DFT results

Compound, System, Method, Remark, Result
"hydroxylated α-cristobalite SiO2(101) (4.9 OH/nm², single silanols)", "etch step (*O)3Si(OCH3) + HCl(g) → (*O)2SiCl(OCH3) + *OH (HCl breaking the Si-O back bond), 1.63 nm² slab model", HSE06-D3(BJ)//r2SCAN+rVV10 with a ωB97M-V cluster correction, not checked against measurements, E_ads of the reactant (negative if bound) -0.38 eV; energy of reaction (infinitely separated reactants to product) 0.86 eV
"2×1-reconstructed Si(001), otherwise Br-terminated", "reaction Ge2H6(g) → GeH3* + GeH3* (dissociative adsorption) at the two atoms of one dimer (bare Si and bare Si), lateral cell area of 2.36 nm²", HSE06-D3(BJ)//r2SCAN+rVV10, not checked against measurements, reactant adsorption energy (negative if bound) -0.95 eV; E_rxn (product vs. separated reactants) -2.76 eV